Within r²SCAN molecular dynamics, one impact of a neutral 15 eV He atom on clean (100)-oriented tungsten surface (incident along the normal, on a line that passes 0.35 Å from W 1.5 Å below the top and 1.87 Å from W 3.1 Å below the top, slab at 0 K) (remark: one trajectory, not a mean) is found to have a kinetic energy of the atoms that stay (at the run's end, after 99 fs) of 0.60 eV, a gain in potential energy (at the run's end, after 99 fs) of 0.81 eV and an energy carried off by the damping that stands for the surrounding solid (at the run's end, after 99 fs) of 0.09 eV.